Calculated properties

compound & symmetry & case & method & remark & surface energy per unit area [J m⁻²] \\
\hline
Rh$_2$NiAl$_4$(0001) slab & R$\bar{3}$m & 13.3 Å film & PET-OMat-S (machine-learned potential) & - & 1.36 \\
V$_2$Se$_3$(010) slab & Cm & 15.5 Å film & MACE-MPA-0 (machine-learned potential) & - & 0.18 \\
Nb$_2$Si(100) slab & I4/mcm & 9.2 Å film & r²SCAN+SOC & - & 3.06 \\
Y2Te3 & Fddd & (010) surface, 12.1 Å film & SevenNet-l3i5 (machine-learned potential) & - & 0.33 \\
MgCdSe$_2$(010) slab & Cm & 10.6 Å film & PBEsol & - & 0.42 \\
Ti2PtCuAl2 & P-6m2 & (11-20) surface, 6.5 Å film & PET-OMAD-S (machine-learned potential) & - & 1.86 \\
In$_4$PAs$_3$(100) slab & Pmn2$_1$ & 8.5 Å film & r2SCAN & - & 0.61 \\
BaMgGa$_3$(100) slab & I$\bar{4}$m2 & 11.3 Å film & PET-OMAD-S (machine-learned potential) & - & 0.69 \\
LiSbS(100) slab & P2$_1$/m & 8.8 Å film & PBEsol & - & 0.30 \\
ZrCuSiP(100) slab & P4/nmm & 5.3 Å film & PET-OMat-S (machine-learned potential) & - & 1.77 \\
Li$_2$Cu$_2$TiS$_4$(001) slab & I$\bar{4}$2m & 16.8 Å film & PBEsol & - & 0.45 \\
americium trichloride (AmCl$_3$) & P6$_3$/m & (0001) surface plane, 4.1 Å film & HSE06 & doubtful: it includes the strain energy of another functional's geometry & -0.06 \\